First-principles data

formula & space group & system & functional & remark & result \\
\hline
W$_{2}$V$_{2}$S$_{7}$Se & P3m1, no. 156 & neutral vanadium monovacancy (next to 6 S), 36-atom cell & PBEsol+DMFT & - & largest screened d-shell local moment in the paramagnetic phase 0.486 Bohr magnetons; max. d-shell μ$_{inst}$ 1.832 Bohr magnetons \\
U$_{4}$Sb$_{4}$BiAs$_{3}$ & I$\bar{4}$2m, no. 121 & - & PBEsol & - & formation energy -0.22 eV per atom \\
Rh$_{5}$Ni$_{2}$ & I4/mmm, no. 139 & neutral rhodium monovacancy (site 2 of 3), 35-atom cell, Rh-rich & r2SCAN & - & energy of formation 1.75 eV \\
MoReS3Te & Pmn21 & sheet, 4 layers & MS-B86bl & doubtful: the differences between the cells may be largely numerical noise or rounding & average DOS within approximately ±0.2 eV of the Fermi level 0.604 states/eV per atom \\
Mg$_{3}$Zn$_{4}$S$_{2}$Se$_{5}$ & R3m, no. 160 & neutral zinc monovacancy (site 3 of 4), 42-atom cell & LDA & - & max. atomic spin moment m$_{s}$ 0.000 Bohr magnetons \\
Co2ZnSi & P4/mmm & (110) surface, 3.8 Å film & HSE06 & - & average DOS within approximately ±0.2 eV of the Fermi level 0.505 states/eV per atom \\
ScSnTe & P4/nmm, no. 129 & titanium at the scandium position, 1 in 8 & r2SCAN & - & average DOS within approximately ±0.4 eV of the Fermi level 0.427 states/eV per atom \\
Cd2HgSeTe2 & Cmc21 & P substituting for Se, 1 in 6 & AM05 & doubtful: it includes the strain energy of another functional's geometry & substitutional energy 1.29 eV \\
InSbCl$_{6}$ & P312, no. 149 & neutral helium in an interstitial position, 24-atom cell & HSE06+D3(BJ) & - & theoretical largest energy gap near the Fermi level 3.756 eV; theoretical energy of the lowest unoccupied state relative to the highest occupied state 3.756 eV \\
La$_{3}$IrPt & C2/m, no. 12 & - & r2SCAN & - & smallest interatomic separation 2.835 angstrom \\
FeCoB2 & P21/c & - & PBEsol & - & mean Fe–neighbor distance (7 nearest neighbors) 2.100 angstrom \\
In7P4As3 & Cm & Hg substituting for In (site 3 of 7), 14.3% Hg & r2SCAN & - & a-axis lattice constant 18.48 angstrom; b-axis length 4.221 angstrom; c 10.37 angstrom; average distance from the dopant site to its 4 nearest neighbors 2.588 angstrom; relative variation of the volume per atom -0.377 % \\
MgHfZn2 & Fm-3m & Cu substituting for Mg, 1 in 8 & r²SCAN+SOC & - & average DOS within approximately ±0.4 eV of the Fermi level 0.292 states/eV per atom \\
Hf$_{5}$Si$_{4}$ & P4$_{1}$2$_{1}$2, no. 92 & - & HSE06 & doubtful: it includes the strain energy of another functional's geometry & formation energy -0.86 eV per atom \\
IrSn2 & Fm-3m & (311) surface, 3.8 Å film & WC & - & workfunction 4.15 eV \\
CsK$_{2}$CdF$_{5}$ & Immm, no. 71 & - & r2SCAN & - & average electron effective mass 0.54 m0 \\